compound, case, functional, remark, result
amorphous indium-gallium oxide (3:1 In:Ga), "O atom (bonded to 1 In and 2 Ga at 1.85 to 2.26 Å), quenched structure 7, no defects", HSE06 on r2SCAN geometries, such values missed their lab check; a learned potential made the glass, quadrupole coupling C_Q of ¹⁷O 4.00 MHz
amorphous gallium-zinc oxide (1:2 Ga:Zn), "O atom (bonded to 1 Ga and 2 Zn; 3.62 Å from the defect) at an O vacancy (charge +2; the missing O was bonded to 1 Ga and 2 Zn; nearest metals Zn at 2.1 Å, Zn at 2.1 Å, Ga at 2.5 Å, Zn at 2.9 Å and Zn at 3.3 Å)", LAK on r2SCAN geometries, such values missed their lab check; a learned potential made the glass; includes a lasting rearrangement of the glass, quadrupole coupling C_Q of ¹⁷O 4.41 MHz
amorphous gallium-zinc oxide (2:1 Ga:Zn), "O atom (bonded to 2 Ga and 1 Zn; 3.73 Å from the defect) at an O vacancy holding one H (charge -1; as H on metal; the missing O was bonded to 2 Ga and 2 Zn; nearest metals Ga at 1.6 Å, Ga at 2.1 Å, Zn at 2.4 Å, Zn at 3.3 Å and Zn at 3.4 Å)", HSE06 on r2SCAN geometries, such values missed their lab check; a learned potential made the glass; metals trap two of the electrons; includes a lasting rearrangement of the glass, quadrupole coupling C_Q of ¹⁷O 4.80 MHz
amorphous indium-gallium oxide (2:1 In:Ga), "O atom (bonded to 1 In and 2 Ga; 3.94 Å from the defect) at interstitial H (charge -1; as a hydroxyl; nearest metals Ga at 2.6 Å, In at 2.7 Å, In at 2.7 Å, In at 2.8 Å and Ga at 3.0 Å)", LAK on r2SCAN geometries, "such values missed their lab check; a learned potential made the glass; it may ionize in a larger cell; metals trap two of the electrons, and in HSE06 such forms are almost never as stable as charge +1", quadrupole coupling C_Q of ¹⁷O 3.11 MHz
amorphous indium gallium zinc oxide with an atomic ratio of In:Ga:Zn = 1:4:1, "O atom (bonded to 3 Ga; 3.65 Å from the defect) (the higher in coupling of 2 such) at an O vacancy holding two H (charge +2; as one H on metal and a hydroxyl; the missing O was bonded to 2 Ga and 1 Zn; nearest metals Ga at 1.9 Å, Ga at 2.2 Å, Zn at 2.6 Å, Ga at 3.0 Å and Ga at 3.6 Å)", r2SCAN, such values missed their lab check; a learned potential made the glass, quadrupole coupling C_Q of ¹⁷O 6.21 MHz; field-gradient asymmetry η 0.26
amorphous In-Zn oxide (In:Zn = 1:2), "O atom (bonded to 2 In and 2 Zn; 2.41 Å from the defect) at interstitial H (charge -1; as H on metal; nearest metals Zn at 1.8 Å, In at 1.9 Å, In at 2.3 Å, Zn at 2.8 Å and Zn at 3.2 Å)", r2SCAN, such values missed their lab check; a learned potential made the glass; usually not the lowest form at this charge; includes a lasting rearrangement of the glass, quadrupole coupling C_Q of ¹⁷O 2.82 MHz; field-gradient asymmetry η 0.72
amorphous gallium-zinc oxide (1:1 Ga:Zn), "O atom (bonded to 3 Ga at 1.86 to 1.90 Å) (the higher in coupling of 2 such), quenched structure 3, no defects", HSE06 on r2SCAN geometries, such values missed their lab check; a learned potential made the glass, quadrupole coupling C_Q of ¹⁷O 6.53 MHz
amorphous indium gallium zinc oxide with an atomic ratio of In:Ga:Zn = 3:2:1, "O atom (bonded to 1 In and 2 Ga; to 2 In and 2 Ga without the defect; 2.29 Å from the defect) at an O vacancy holding two H (charge 0; as two H on metals; the missing O was bonded to 2 In and 2 Ga; nearest metals Ga at 1.6 Å, Ga at 1.9 Å, In at 2.9 Å, In at 3.4 Å and In at 3.5 Å)", HSE06 on r2SCAN geometries, such values missed their lab check; a learned potential made the glass; includes a lasting rearrangement of the glass, quadrupole coupling C_Q of ¹⁷O 5.52 MHz
amorphous indium gallium zinc oxide with an atomic ratio of In:Ga:Zn = 1:3:2, "O atom (bonded to 1 In and 2 Zn at 1.92 to 2.05 Å), quenched structure 6, no defects", HSE06 on r2SCAN geometries, such values missed their lab check; a learned potential made the glass, quadrupole coupling C_Q of ¹⁷O 4.95 MHz
amorphous indium-gallium oxide (1:2 In:Ga), "O atom (bonded to 2 In and 1 Ga; 2.97 Å from the defect) at an O vacancy with one H 2.7 Å away (charge -1; as H on metal; the missing O was bonded to 1 In and 2 Ga; the metals nearest to the vacant site are Ga at 0.8 Å, In at 2.3 Å, Ga at 2.8 Å, Ga at 3.2 Å and Ga at 3.5 Å)", LAK on r2SCAN geometries, "such values missed their lab check; a learned potential made the glass; metals trap two of the electrons, and in HSE06 such forms are almost never as stable as charge +1; the sign means little, as η is near 1", quadrupole coupling C_Q of ¹⁷O -4.42 MHz
amorphous indium-zinc oxide (1:5 In:Zn), "O atom (bonded to 4 Zn; 3.21 Å from the defect) at an O vacancy (charge 0; the missing O was bonded to 1 In and 3 Zn; nearest metals Zn at 1.7 Å, In at 1.8 Å, Zn at 2.1 Å, Zn at 2.2 Å and Zn at 3.2 Å)", LAK on r2SCAN geometries, such values missed their lab check; a learned potential made the glass; includes a lasting rearrangement of the glass, quadrupole coupling C_Q of ¹⁷O 1.38 MHz
amorphous indium-zinc oxide (1:1 In:Zn), "O atom (bonded to 1 In and 2 Zn; 3.42 Å from the defect) at interstitial H (charge +1; as a hydroxyl; nearest metals In at 2.6 Å, In at 2.6 Å, In at 2.8 Å, Zn at 2.9 Å and Zn at 3.1 Å)", HSE06 on r2SCAN geometries, such values missed their lab check; a learned potential made the glass, quadrupole coupling C_Q of ¹⁷O 5.03 MHz
amorphous indium gallium zinc oxide with an atomic ratio of In:Ga:Zn = 2:3:1, "O atom (bonded to 1 In, 1 Ga and 1 Zn at 1.84 to 2.04 Å), quenched structure 7, no defects", r2SCAN, such values missed their lab check; a learned potential made the glass, quadrupole coupling C_Q of ¹⁷O 4.54 MHz; field-gradient asymmetry η 0.69
amorphous indium gallium zinc oxide with an atomic ratio of In:Ga:Zn = 3:1:1, "O atom (bonded to 2 In, 1 Ga and 1 Zn; 3.42 Å from the defect) at an O vacancy with one H 3.9 Å away (charge +1; as H on metal; the missing O was bonded to 1 In and 3 Zn; the metals nearest to the vacant site are Zn at 2.0 Å, Zn at 2.1 Å, Zn at 2.4 Å, In at 2.5 Å and In at 3.0 Å)", HSE06 on r2SCAN geometries, such values missed their lab check; a learned potential made the glass, quadrupole coupling C_Q of ¹⁷O 2.51 MHz
amorphous indium gallium zinc oxide with an atomic ratio of In:Ga:Zn = 5:1:6, "O atom (bonded to 1 In and 3 Zn at 1.93 to 2.37 Å), quenched structure 7, no defects", HSE06 on r2SCAN geometries, such values missed their lab check; a learned potential made the glass, quadrupole coupling C_Q of ¹⁷O 3.24 MHz
amorphous indium gallium zinc oxide with an atomic ratio of In:Ga:Zn = 1:1:2, "O atom (bonded to 1 In, 1 Ga and 2 Zn; 3.34 Å from the defect) at an O vacancy with one H 4.8 Å away (charge -1; as H on metal; the missing O was bonded to 1 In and 2 Zn; the metals nearest to the vacant site are In at 1.4 Å, Zn at 2.0 Å, Zn at 2.5 Å, Zn at 3.1 Å and Zn at 3.3 Å)", HSE06 on r2SCAN geometries, "such values missed their lab check; a learned potential made the glass; metals trap two of the electrons, and in HSE06 such forms are almost never as stable as charge +1", quadrupole coupling C_Q of ¹⁷O -3.82 MHz